Pt2Cu5Ni (I4/mmm)
functional: GGA-PBEsol
remark: doubtful: the average over energy may be far from the value at the Fermi level itself, and can even change the other way
density of states within about 0.2 eV of the Fermi level: 0.785 states/eV per atom

MgV2Rh3 (P4/mmm), on the lattice of MgTi2Rh3
functional: GGA-PBEsol
resistivity times mean free path, ρλ (mean over directions): 11.55 10⁻¹⁶ Ω m²
resistivity times mean free path, ρλ (in the basal plane): 8.585 10⁻¹⁶ Ω m²
resistivity times mean free path, ρλ (along c): 37.41 10⁻¹⁶ Ω m²

tetragonal KBiF4 (P4/mmm)
functional: LDA
shear modulus (Hill average): 29.25 GPa
Young's modulus (Hill average): 77.37 GPa
elastic constant C11: 136.2 GPa
elastic constant C12: 55.39 GPa
elastic constant C13: 46.60 GPa

cubic ZrAuCuAl (F-43m)
functional: SOGGA11
density of states within about 0.2 eV of the Fermi level: 0.360 states/eV per atom
mean Fermi velocity: 6.204 10⁵ m/s

trigonal K2Mg2Si2O7 (P-31m)
functional: B1WC
theoretical smallest direct gap: 6.869 eV

B2CSe (I-42d)
functional: GGA-PBEsol
volume: 10 Å³/atom

SrPbCdO2ICl (Cm), on the lattice of CaPbCdO2ICl
functional: r²SCAN
lowest optical phonon at the zone centre (negative if imaginary): 52.60 cm⁻¹
mean electronic relative permittivity: 4.404
long-wavelength refractive index (mean over directions): 2.099

Cs2KSbF6 (Fm-3m)
functional: HSE06+BSE
binding energy of the lowest direct exciton: 1.546 eV
energy of the lowest bright exciton: 3.914 eV
refractive index at 589 nm with excitons: 1.709